Task: estimate the r2SCAN+D3(BJ)-ATM result for a sheet of NaNbCl6 (-1.5% biaxial strain in its plane).
Answer: E_vac − E_CBM 5.4 eV

Q: What does LDA give for lanthanum oxyselenide (P3̄m1) (uniaxially strained by +2% along [0001], zero transverse strain)?
A: The m_h* (harmonic average over directions) is 0.919 m₀.

Task: estimate the optB88-vdW result for PbSe₂Sn₃Te₂ (I4/mmm) (under biaxial strain of +3% in the (001) plane).
Answer: mean atomic volume 34 Å3/atom

Q: What does PBEsol give for an atomically thin sheet of MoSSe (biaxial strain ε_∥ = +2%)?
A: The elastic strain energy is 10.50 meV atom⁻¹ and the average in-plane stress (tensile positive) is 2.900 N/m.

Q: What does rigid-ion Morse (force field) give for MgO₇Zn₆ (Imm2)?
A: The mean atomic volume is 12 Å3/atom.

Task: estimate the r²SCAN result for BaCoLaO₄ (Aea2).
Answer: maximum atom-resolved spin moment 2.830 μ_B

Q: What does PBE give for Al₂LuO₆Y (P3̄m1) (under biaxial strain of -1% in the (0001) plane)?
A: The calculated minimum direct energy gap is 4.069 eV.

Q: What does HSE06 give for ordered Zn₀.₅Cd₀.₅PbO₂ (P4mm)?
A: The calculated minimum direct energy gap is 2.555 eV.